Crystal	System	Theory	Remark	log10 of the uptake selectivity for Mo(110) over Si3N4 (ratio of rates) at 150 °C	log10 of the uptake selectivity for Mo(110) over Si3N4 (ratio of rates) at 250 °C	log10 of the uptake selectivity for Mo(110) over Si3N4 (ratio of rates) at 350 °C
bare Mo(110) versus amorphous Si3N4 with 4.3 NH2 and 4.3 NH per nm²	initial uptake of tricarbonyl(cycloheptatriene)molybdenum after the inhibitor (dimethylamino)trimethylsilane (100 Pa; a layer with a one-molecule gap in each cell wherever it stays), precursor gas at 10 Pa	transition-state theory on rev-vdW-DF2//r2SCAN+rVV10 (no better than guessing on published processes)	this method missed its lab check on sticking probabilities; first steps on ideal surfaces, not a film's selectivity; one patch of a glass that a learned potential made; the slab has a lower form; this approach missed its lab check on selectivity; uptake on Mo(110) may be too high	15.4	13.5	12.2